Cu₂SnTe₃ (Imm2), +1.6% biaxial strain in the (001) plane, other dimensions held
functional: HSE12s
energy relative to the unstrained cell: 4.554 meV/atom
mean in-plane stress, positive in tension: 1.507 GPa

lead selenide (P4/nmm)
functional: rVV10
remark: without LO-TO splitting
highest zone-center phonon frequency: 101 cm-1

beta-sodium azide, started as R-3m
functional: DFT-r2SCAN
lattice constant a: 3.587 Å
lattice constant c: 15.27 Å
density: 1.903 g/cm³
mean distance to the nearest neighbour: 1.505 Å
shortest distance from Na to another atom: 2.481 Å
experiment: a = 3.63, c = 15.2 Å (NaHF2 type, hexagonal axes), density 1.8475 g/cm³ (298 K)

Hf₂TiRh₃ (P4/mmm)
functional: PET-OMat-S (machine-learned potential)
remark: without LO-TO splitting
highest zone-center phonon frequency: 223 cm-1

MoPt₃ (I4/mmm)
functional: DFT-r2SCAN
lowest optical phonon at the zone centre (negative if imaginary): 122.7 cm⁻¹

Ru₂PtAg (Pmmm)
functional: DFT-r2SCAN
density of states within about 0.2 eV of the Fermi level: 1.131 states/eV per atom
mean Fermi velocity: 3.412 10⁵ m/s

cobalt digermanide (Fm3̄m)
functional: DFT-PBEsol
lowest optical phonon at the zone centre (negative if imaginary): 183.7 cm⁻¹

SrMgAuAg (R3m)
functional: DFT-r2SCAN
volume: 25 Å³/atom

In₄NPAs₂ (R3m), +1% uniaxial strain along [1-100]
functional: DFT-r2SCAN
density of states within about 0.2 eV of the Fermi level: 0.078 states/eV per atom
energy relative to the unstrained cell: 0.503 meV/atom
uniaxial stress, positive in tension: 0.677 GPa

Ti₃Mo₂Si₃C₈ (P3m1)
functional: DFT-HSE06
volume: 12 Å³/atom

Ca₃MgTe₄ (Pm3̄m)
functional: DFT-PBEsol
mean electron effective mass: 0.11 m_e

NiCoS₂ (R3̄m)
functional: AM05
net magnetic moment: 0.2 μB/atom

Pt2AuCu2 (C2/m)
functional: EAM (force field)
elastic Debye temperature: 243.7 K

Ti₆SeO₅ (P6̄2m)
functional: PBEsol+DMFT
theoretical band gap: 0.0 eV

KNbS3 (R-3)
functional: DFT-PBEsol
elastic constant C33: 25.46 GPa
elastic constant C44: 9.60 GPa
Poisson's ratio (Hill average): 0.289
longitudinal speed of sound in a polycrystal: 3.845 km/s
transverse speed of sound in a polycrystal: 2.096 km/s
elastic Debye temperature: 238.5 K

CsMgCuSe2 (Cmme)
functional: DFT-r2SCAN
volume: 29 Å³/atom

ordered ZnS₀.₄Te₀.₆ (I4̄m2)
functional: WC
theoretical smallest direct gap: 1.306 eV

CuAl₃P₂Se₂ (P4̄m2)
functional: DFT-r2SCAN
remark: doubtful
mean electronic relative permittivity: 7.157
long-wavelength refractive index (mean over directions): 2.675

Ti₃VCN₃ (R3m)
functional: DFT-r2SCAN
formation energy: -1.6 eV/atom

RuCo₅ (Cmmm)
functional: r2SCAN+rVV10
net magnetic moment: 1.8 μB/atom

ZrMnCoGe (F4̄3m), +1.5% biaxial strain in the (001) plane
functional: DFT-HSE06
theoretical band gap: 1.1 eV

cadmium cyanamide (R3̄m), -1% biaxial strain in the (0001) plane
functional: DFT-r2SCAN
remark: without LO-TO splitting
highest zone-center phonon frequency: 2052 cm-1

BaSc₂S₂Se₂ (Cccm)
functional: MACE-MPA-0 (machine-learned potential)
shear modulus (Hill average): 12.39 GPa
Young's modulus (Hill average): 32.39 GPa
Poisson's ratio (Hill average): 0.307
longitudinal speed of sound in a polycrystal: 3.579 km/s
transverse speed of sound in a polycrystal: 1.888 km/s
elastic Debye temperature: 200.8 K

ZnHfN₂ (I4̄2d)
functional: r2SCAN+D3(BJ)
formation energy: -1.1 eV/atom